a (103)-oriented Mo2 Ru1 Ti2 surface (space group I4/mmm) was studied in r²SCAN, where its surface energy γ equals 3.03 J/m2.
Within GGA-PBEsol, As1 Na1 P5 Pd3 (space group C2/c) is found to have a theoretical lowest direct bandgap of 0.66 eV.
Within HSE, NaCdInI4 (space group Pnma) is found to have a theoretical E<sub>g</sub> of 2.49 eV.
Mg3 S9 Y4 (space group I4<sub>1</sub>/amd) was studied in r²SCAN, where its magnetic moment per atom equals 0.00 μB/atom.
α-vanadium pentoxide (space group Pmmn) was studied in G0W0 with the Bethe-Salpeter equation (from r²SCAN), where its lowest direct excitonic transition energy from G₀W₀ and the Bethe–Salpeter equation equals 2.57 eV and its theoretical exciton binding energy included in the optical gap equals 1.13 eV.
a (010)-oriented F1 H5 In3 O8 Tl1 surface (space group Pmn2<sub>1</sub>) was studied in r²SCAN+rVV10, where its semilocal ionization energy equals 8.34 eV and its semi-local DFT electron affinity (EA) equals 6.77 eV.
Cs2 Se3 V1 (space group C2/m) was studied in r²SCAN+rVV10, where its atomic volume equals 36.5 Å³/atom.
Al1 Ge2 Ir2 Pd1 Te3 (space group P2<sub>1</sub>/c) was studied in r²SCAN+rVV10, where its E<sub>form</sub> equals -0.47 eV per atom.
calcium diselenite (space group C2/c) was studied in r²SCAN, where its theoretical E<sub>g</sub> equals 3.95 eV.
Y7Pt3 (space group P63mc) was studied in r²SCAN, where its maximum atomic magnetic moment μ<sub>max</sub> equals 0.21 Bohr magnetons, its J<sub>s</sub> equals 0.11 T and its modulus of the electron spin polarization P(E<sub>F</sub>) equals 24 %.
Within r²SCAN, Cu1 S6 Sc1 Ti2 (space group P312) is found to have a B<sub>0</sub> of 64 GPa.
C2 K1 Na1 (space group Pnma) was studied in r²SCAN, where its magnetic moment per atom equals 0.00 μB/atom.
Al1 Ge3 Pt4 (space group Pm) was studied in r²SCAN, where its G equals 68 GPa and its Young's modulus of elasticity equals 179 GPa.
a (10-10)-oriented Br2 Ge1 Si4 surface (space group P-3m1) was studied in r²SCAN+D4, where its surface energy γ equals 0.83 J/m2.
Within r²SCAN+U+rVV10, MnHPO<sub>3</sub>·H<sub>2</sub>O (space group Cc) is found to have an atomic volume of 10.2 Å³/atom.
Within r²SCAN, O1 Sn2 Ti6 (space group P-3m1) is found to have a B<sub>0</sub> of 132 GPa.
a (20-23)-oriented Ga1 Sc2 Te1 surface (space group P6<sub>3</sub>/mmc) was studied in r²SCAN, where its surface energy γ equals 1.04 J/m2.
The (110) surface of Al2VO4 (space group P4122) was studied in r²SCAN (remark: on (110), C next to V, H to Al), where its CH<sub>4</sub> dissociated-state energy with the fragments next to each other (r2SCAN meta-GGA) equals -1.23 eV.
Ba4 Ge1 Mn8 O27 Sr5 (space group R-3m) was studied in r²SCAN, where its magnetic moment per atom equals 0.00 μB/atom.
Al2S3 (space group R-3c) was studied in derived from a search for surface states (r²SCAN), where its semilocal E<sub>g</sub>(surface)/E<sub>g</sub>(bulk) equals 79 %.
Within r²SCAN+rVV10, a (111)-oriented Bi1 K2 Rb1 Se3 surface (space group P2<sub>1</sub>3) is found to have a surface energy γ of 0.40 J/m2.
Within r²SCAN, Ir9 O1 (space group Pmmn) is found to have a magnetic moment per atom of 0.00 μB/atom.
Within r²SCAN, Ta2WAu (space group Cmme) is found to have a theoretical E<sub>g</sub> of 0.00 eV.
Pb3CdBr8 (space group P63mc) was studied in HSE06+D3, where its theoretical lowest direct bandgap equals 3.92 eV, its mass density equals 5.54 g cm⁻³ and its signed distance to the hull of all other phases (positive above) equals 60 meV/atom.
Within derived from HSE06, and from the study of doping limits (r²SCAN, against HSE06's band edges), Li11 Mg2 N5 (space group P6<sub>3</sub>/mmc) is found to have an energy difference between the n-type and p-type doping limits of -0.01 eV.
Within r²SCAN+rVV10, Pb3CdI8 (space group R-3m) is found to have a mass density of 5.98 g cm⁻³, a signed distance to the hull of all other phases (positive above) of 10 meV/atom and a cohesive energy of 2.57 eV per atom.
a (0001)-oriented Ti<sub>3</sub>CuC<sub>2</sub> MAX phase surface was studied in r²SCAN, where its surface energy γ equals 1.40 J/m2.
In4 S6 Se2 Sn1 (space group Pmma) was studied in r²SCAN+rVV10, where its mass density equals 4.87 g cm⁻³, its signed distance to the hull of all other phases (positive above) equals 6 meV/atom and its cohesive energy equals 3.61 eV per atom.
Within r²SCAN+D4, Sb1 Te2 (space group R-3m) is found to have a magnetic moment per atom of 0.00 μB/atom.
Within r²SCAN, the (011) surface of BaSrSiO4 (space group Pnma) is found to have a surface energy γ of 0.91 J/m2.
Within r²SCAN, Ca3 Mo2 O7 (space group Cmc2<sub>1</sub>) is found to have a G of 67 GPa and a Young's modulus of elasticity of 177 GPa.
Ac3O4 (space group P-3m1) was studied in r²SCAN, where its mass density equals 8.55 g cm⁻³, its signed distance to the hull of all other phases (positive above) equals 21 meV/atom, its cohesive energy equals 6.54 eV per atom and its DOS at E<sub>F</sub> equals 0.07 per eV per atom.